Cu [Fm-3m, #225], ruthenium impurity atom on the (111) facet, non-reconstructed (557) slab, (100)-type close-packed steps, terraces 12.4 Å across, Ru_ad in a terrace fcc site, line density 1/(7.6 Å) parallel to the step / RPBE on rescaled PBEsol geometries / magnetic moment of Ru 2.2 μB
amorphous SiO₂ with 4.1×10¹⁴ OH/cm², MoO2Cl2 adsorbed on a full inhibitor layer of pivalic acid (bound by tBuCOOH + OH* → C5H9O2* + H2O; 2.8 per nm²), less one molecule per cell,, 1.45 nm² slab cell, gas phase at 10 Pa / transition-state theory on ωB97M-V//r²SCAN+rVV10 (remark: not checked against measurements; one patch of a glass that a learned potential made; the slab has a lower form; with estimated vibrations) / log10 of the equilibrium fractional coverage by the intact molecule, ignoring reactions (400 °C) -8.7
gaseous ZnCl(NEt2), name: chloro(diethylamido)zinc / ωB97M-V//ωB97X-D3(BJ) / Zn 4s share of the extra electron's orbital in the relaxed anion 52 % / Cl 3p share of the extra electron's orbital in the relaxed anion 9 % / N 2p share of the extra electron's orbital in the relaxed anion 9 % / share of the extra electron's orbital in the relaxed anion that lies outside the free atoms' occupied shells 22 % / root-mean-square radius of the extra electron's orbital in the relaxed anion 2.1 Å
MoFCl₂⁺ → MoCl₂⁺ + F (gas phase) / ωB97M-V//ωB97X-D3(BJ) (remark: not checked against measurements) / dissociation energy at 0 K 4.73 eV
low-density non-crystalline InGaZnO₄ (mass density 5.53 g/cm³), In atom (neighbours O at 2.09, 2.10, 2.17, 2.21, 2.32 and 2.40 Å; nearest metal Zn at 3.06 Å; 7.09 Å from the defect) at an O vacancy holding one H (charge 0; as H on metal; the missing O was bonded to 1 In, 2 Ga and 1 Zn; nearest metals Ga at 1.8 Å, In at 2.5 Å, Ga at 2.6 Å, Zn at 2.6 Å and Zn at 3.3 Å) / r²SCAN (remark: not checked against measurements; a learned potential made the glass; it may ionize in a larger cell; this method's Ga and In couplings were 30 to 70% too small in two measured radicals; the isotropic part lacks core polarization; this form is never the stable one in HSE06) / isotropic ¹¹⁵In hyperfine coupling 59.5 MHz / principal ¹¹⁵In hyperfine value (smallest in size) 59.1 MHz / principal ¹¹⁵In hyperfine value (middle in size) 59.3 MHz / principal ¹¹⁵In hyperfine value (largest in size) 60.2 MHz
the gas-phase dissociative ionization e⁻ + Y(EtCp) → Y⁺ + EtCp + 2 e⁻ / B2GP-PLYP-D3(BJ)//ωB97X-D3(BJ) (remark: not checked against measurements; a ground state's spin is unsure) / thermochemical threshold energy at 0 K 10.31 eV
α-Al₂O₃ [R-3c, #167], substitutional gold impurity at the aluminum site / r²SCAN (remark: this charge state isn't settled) / distance from the Au atom to its nearest neighbour, O (charge +1) 1.98 Å / displacement of the Au atom from the lattice site (charge +1) 0.02 Å / distance from the Au atom to its nearest neighbour, O (charge -1) 2.05 Å / displacement of the Au atom from the lattice site (charge -1) 0.29 Å / distance from the Au atom to its nearest neighbour, O (charge -2) 2.08 Å / displacement of the Au atom from the lattice site (charge -2) 0.69 Å
the gas-phase dissociation GeH2Ph⁺ → GeH2⁺ (as loosely held pieces) + Ph / ωB97M-V//ωB97X-D3(BJ) (remark: not checked against measurements) / dissociation energy at 0 K 4.55 eV